Computed values

Within DFT (r2SCAN), tetragonal BaCo₂C₂ (#127) is found to have a mass density of 5.31 g/cm³, a cohesive energy of 5.15 eV/atom and a density of states at the Fermi energy of 0.25 per eV per atom.

cubic PtSO₄ (platinum(II) sulfate) (#229) was studied in DFT (r2SCAN), where its shear modulus G equals 13 GPa and its tensile modulus equals 36 GPa.

monoclinic Cs₄MgTl₄Sn₈ (#12) (spin-unpolarized) was studied in DFT (r2SCAN), where its calculated VBM–CBM gap equals 0.80 eV.

Within DFT (r2SCAN), orthorhombic PrCoIn₂ (#65) is found to have a ΔHf of -0.32 eV/atom.

Ra2Sn (Pnma) was studied in DFT (r2SCAN), where its incompressibility equals 20 GPa.

IrSe2 (P21/c) (no spin) was studied in r2SCAN+rVV10, where its ΔHf equals -0.35 eV/atom.

monoclinic NiZr₂O₅ (#14) was studied in r2SCAN+U, where its mass density equals 5.59 g/cm³ and its energy relative to competing phases equals 61 meV/atom.

The (211) surface of Pd2Se (Pnma) was studied in DFT (r2SCAN), where its E_surf equals 0.55 J m-2.